{"formula": "4H(b)-tantalum(IV) selenide", "xc": "optB86b-vdW", "density of electronic states g(E) within roughly 0.4 eV on either side of the Fermi level [states/eV per atom]": 0.554}
{"formula": "Mg2BeTe2Se", "sg": "Cm", "xc": "r2SCAN+D4", "volume [Å3/atom]": 27.3}
{"formula": "nickel arsenide (Ni2As)", "sg": "Fm-3m", "case": "Fe at the Ni position (Fe_Ni), 1-in-16 replacement", "xc": "r²SCAN", "a [Å]": 5.429, "average nearest-neighbor distance at the 4-coordinate dopant site [Å]": 2.341, "relative variation of the volume per atom [%]": 0.473}
{"formula": "tin silicide (SnSi4)", "sg": "Cm", "case": "Ge at the Si position (Ge_Si) (site 2 of 5), 1-in-24 replacement", "xc": "SCAN", "remark": "doubtful: it includes the strain energy of another functional's geometry", "ΔE_sub [eV]": 0.04}